DFT results

compound  symmetry  case  method  substitution energy E_sub [eV]
Ge₆S₃SeTe₂  #1  Sb replacing Te (site 1 of 2), 1 of 4 replaced  DFT (LDA)  0.6